Computed values

| compound | theory | remark | result |
|---|---|---|---|
| amorphous Ge44S56 | r2SCAN+rVV10 | a learned potential made the glass | density ρ 3.313 g cm⁻³; modulus of elasticity 28.5 GPa; average atomic coordination 2.83; average bond length d_avg 2.303 angstrom; formation energy per atom (E_form) -0.211 eV/atom |
| a-La0.3Y0.28Zr0.23Sr0.19O1.52 | r2SCAN+rVV10 | a learned potential made the glass | density ρ 5.422 g cm⁻³; modulus of elasticity 86.2 GPa; ⟨CN_cation⟩ 6.21; average bond length d_avg 2.351 angstrom; formation energy per atom (E_form) -3.62 eV/atom |
| amorphous Si77B23 oxide | r2SCAN+rVV10 | a learned potential made the glass | density ρ 2.151 g cm⁻³; modulus of elasticity 50.5 GPa; ⟨CN_cation⟩ 3.76; average bond length d_avg 1.575 angstrom; formation energy per atom (E_form) -2.87 eV/atom |
| amorphous Sb29Te32S29Se10 | r2SCAN+rVV10 | a learned potential made the glass | density ρ 4.952 g cm⁻³; modulus of elasticity 18.8 GPa; average bond length d_avg 2.635 angstrom; formation energy per atom (E_form) -0.0898 eV/atom |
| amorphous Hf71Al17Si12 oxide | r2SCAN+rVV10 | a learned potential made the glass | density ρ 7.743 g cm⁻³; modulus of elasticity 132 GPa; ⟨CN_cation⟩ 5.78; average bond length d_avg 2.025 angstrom; formation energy per atom (E_form) -3.54 eV/atom |
| a-Ge0.1Si0.18Sb0.3Te0.42 | r2SCAN+rVV10 | a learned potential made the glass | density ρ 5.269 g cm⁻³; modulus of elasticity 27.5 GPa; average atomic coordination 2.94; average bond length d_avg 2.695 angstrom; formation energy per atom (E_form) 0.0667 eV/atom |
| a-Ga0.5Zn0.27In0.23Ox | r2SCAN+rVV10 | a learned potential made the glass | density ρ 5.767 g cm⁻³; modulus of elasticity 105 GPa; ⟨CN_cation⟩ 4.70; average bond length d_avg 1.987 angstrom; formation energy per atom (E_form) -1.84 eV/atom |
| a-Ba0.1Te0.9O1.9 | r2SCAN+rVV10 | a learned potential made the glass | density ρ 5.530 g cm⁻³; modulus of elasticity 41.6 GPa; ⟨CN_cation⟩ 4.63; average bond length d_avg 2.153 angstrom; formation energy per atom (E_form) -1.28 eV/atom |